DFT results

MgMn$_{2}$O$_{8}$ (P$\bar{3}$m1, #164) by r2SCAN+rVV10 => enthalpy of formation -1.5 eV atom⁻¹